Calculated properties

With r2SCAN ΔSCF on r2SCAN+rVV10 geometries, we obtain for a surface O atom (bonded to 3 La, and to Hf of the adsorbate; 1.0 Å below the adsorbate-free surface's top heavy atom) beside the adsorbed product of the step O-Hf(C5H5)(NMe2)2* + H2O → O-Hf(C5H5)(NMe2)(OH)* + HNMe2 (earlier: HfCp(NMe2)3 binds at O-H and loses NMe2 as HNMe2) on hydroxylated (0001) slab of hexagonal La₂O₃ (OH coverage: 10.0 nm⁻²) (surface coverage 0.83 nm⁻²) (remark: its lab check passed, but had no case like this; one of several forms of this termination; the surface is metastable, as it has a lower form; the substrate's O line converged slowly; the product may have lower forms; a little less sure, as it converged slowly) an O 1s relative binding energy (substrate line set to zero) of 0.54 eV and a relaxation contribution to the O 1s chemical shift with respect to the substrate peak of 0.31 eV.